DFT results

formula	symmetry	case	theory	remark	result
alpha-Al2O3	R-3c	(Zr_Al + N_O) complex, charge +1, spin 1/2, about C1 symmetry, nucleus: N with 3 Al at 1.91 to 2.05 Å and 1 Zr at 2.18 Å, part of the defect and with the most spin	DD-PBE0 on HSE06 geometries	-	isotropic part of the nitrogen-14 hyperfine tensor 23.1 MHz; dipolar hyperfine coupling T of ¹⁴N (A∥ = A_iso + 2T) 38.3 MHz; ¹⁴N nuclear quadrupole coupling constant 6.07 MHz; site spin magnetisation (Voronoi-cell integration) 0.833 electrons
h-BN	P6_3/mmc	(V_N + Mg_B) complex, at the measured lattice, charge +1, spin 1/2, about Cs symmetry, nucleus: N with 3 B at 1.44 Å, 2.44 Å from the atom with the most spin, mean of 2 alike	PBEsol on HSE06 geometries	-	isotropic part of the nitrogen-14 hyperfine tensor 4.39 MHz; dipolar hyperfine coupling T of ¹⁴N (A∥ = A_iso + 2T) 1.84 MHz; ¹⁴N nuclear quadrupole coupling constant 0.34 MHz; site spin magnetisation (Voronoi-cell integration) 0.031 electrons
hexagonal GaN	-	(Cd_Ga + Ca_Ga) complex, charge +1, spin 3/2, about C1 symmetry, nucleus: N with 3 Ga at 1.96 to 1.98 Å and 1 Ca at 2.26 Å, with the most spin	r2SCAN on HSE06 geometries	a state with opposed spins is lower; the ground state is unsure; in a test radical the isotropic part was over 25% off the all-electron value	isotropic part of the nitrogen-14 hyperfine tensor 13.5 MHz; dipolar hyperfine coupling T of ¹⁴N (A∥ = A_iso + 2T) 9.64 MHz
wurtzite AlN	-	(V_N + Be_Al) complex, charge -1, spin 1/2, about Cs symmetry, nucleus: N with 4 Al at 1.88 to 1.91 Å, 1.91 Å from the atom with the most spin, mean of 2 alike	hybrid DFT (HSE06)	-	isotropic part of the nitrogen-14 hyperfine tensor 15.2 MHz; dipolar hyperfine coupling T of ¹⁴N (A∥ = A_iso + 2T) 1.21 MHz; ¹⁴N nuclear quadrupole coupling constant 0.12 MHz; quadrupolar asymmetry parameter η_Q 0.47; site spin magnetisation (Voronoi-cell integration) 0.028 electrons; PAW-sphere s spin population of the atom 0.005 electrons